Computed values

GGA-PBEsol gives InCdGaF6 in P312 a formation enthalpy of -2.25 eV per atom.
HSE gives MgP4O8 in P-1 a formation enthalpy of -1.43 eV per atom.
HSE gives ordered Rb0.5Na0.5ZnSb in P-3m1 a formation enthalpy of -0.43 eV per atom.
AM05 gives VHf4TaC3 in P3m1 (remark: doubtful: it includes the strain energy of another functional's geometry) a formation enthalpy of -0.56 eV per atom.
SevenNet-0 (machine-learned potential) gives NiMoTi in I4mm a formation enthalpy of -0.28 eV per atom.
r²SCAN gives AuSnBi in F-43m a formation enthalpy of 0.01 eV per atom.
HSE gives PbSr4O5 in I4 a formation enthalpy of -2.40 eV per atom.
r²SCAN gives AuAg3Ca4P4 in Imm2 a formation enthalpy of -0.89 eV per atom.